First-principles data

We ran r2SCAN meta-GGA on hafnium on the scandium site in Y<sub>5</sub>Sc<sub>4</sub>In<sub>4</sub> (P-1) (1/8 substitution) and found that its density of states within about 0.4 eV of the Fermi level is 0.929 states/eV per atom.
When the neutral lanthanum self-interstitial in SrLa<sub>3</sub>Al<sub>8</sub> (Cm) (36 atoms/cell) is calculated with r2SCAN+SOC, the density of states within about 0.4 eV of the Fermi level is 0.493 states/eV per atom.
We ran DFT (PBEsol) on gallium on the palladium site (site 2 of 3) in PdSe (palladium(II) selenide) (P4<sub>2</sub>/m) (1/16 substitution) and found that its density of states within about 0.4 eV of the Fermi level is 0.228 states/eV per atom.
When a neutral ytterbium vacancy defect in Yb<sub>4</sub>Rh<sub>7</sub>As<sub>6</sub> (Im-3m) (34 atoms/cell) is calculated with optPBE-vdW (remark: 4f moments left out), the density of states within about 0.4 eV of the Fermi level is 0.435 states/eV per atom and the largest spin moment on one atom is 0.000 μB.
When copper on the ruthenium site in W<sub>2</sub>RuNi (P4/mmm) (1/8 substitution) is calculated with r2SCAN meta-GGA, the density of states within about 0.4 eV of the Fermi level is 0.579 states/eV per atom.
We ran r2SCAN meta-GGA on B2 MnPd (remark: not the ground state) and found that its density of states within about 0.4 eV of the Fermi level is 0.432 states/eV per atom, its spin polarisation near the Fermi level is -32.80 % and its largest spin moment on one atom is 4.258 μB. Measurements on MnPd (P4/mmm) find an ordered moment of 4.4 μB (for Mn, neutron diffraction).
When zinc on the indium site (site 2 of 2) in Ti<sub>4</sub>AuIn<sub>3</sub> (P4/mmm) (1/12 substitution) is calculated with r2SCAN meta-GGA, the density of states within about 0.4 eV of the Fermi level is 0.879 states/eV per atom.
When ruthenium on the rhodium site in MnRhP (P31m) (1/9 substitution) is calculated with HISS, the density of states within about 0.4 eV of the Fermi level is 0.330 states/eV per atom, the spin polarisation near the Fermi level is -7.86 %, the net spin moment of the cell is 34.28 μB and the largest spin moment on one atom is 4.162 μB.
We ran HSE06 hybrid DFT on selenium on the arsenic site in ordered ScP<sub>0.5</sub>As<sub>0.5</sub> (P4/mmm) (1/8 substitution) and found that its density of states within about 0.4 eV of the Fermi level is 0.111 states/eV per atom.
When gallium on the aluminum site (6-fold site) in CaY<sub>2</sub>Cu<sub>2</sub>Al<sub>7</sub> (R-3m) (1/28 substitution) is calculated with DFT-LDA, the density of states within about 0.4 eV of the Fermi level is 0.413 states/eV per atom.
We ran r2SCAN meta-GGA on lithium on the platinum site in L10 NiPt (1/16 substitution) and found that its density of states within about 0.4 eV of the Fermi level is 0.935 states/eV per atom, its spin polarisation near the Fermi level is -56.07 %, its net spin moment of the cell is 19.79 μB and its largest spin moment on one atom is 0.972 μB.
We ran HSE06 hybrid DFT on Ti<sub>5</sub>V<sub>7</sub> (P-3m1) and found that its density of states within about 0.4 eV of the Fermi level is 1.382 states/eV per atom.